First-principles data

Within HSE06, a neutral O vacancy (VO) (site 1 of 4) in HfTiO₄ (hafnium titanium oxide) (space group P2₁, monoclinic) (24-atom supercell) is found to have a calculated largest energy gap near the Fermi level of 3.193 eV and a calculated energy gap between occupied and unoccupied states of 0.941 eV. In experiments on HfTiO4 (orthorhombic, Pbcn), the optical gap is 3.42 eV (film, annealed, indirect allowed transition, XPS Hf:Ti 0.38:0.62, optical absorption).